Computed values

| Formula | Space group | Theory | Volume [Å³ per atom] |
|---|---|---|---|
| Mn₃P₂O₁₀ | P2₁/c, #14 | PBE+U | 11.8 |
| BiGaSe2Te | R3m | PBE+D3(BJ) | 26.6 |